Simulation summary

Task: estimate the HSE06 result for TaAl2 (Cmcm) (remark: doubtful: it includes the strain energy of another functional's geometry).
Answer: formation energy from the elements -0.32 eV/atom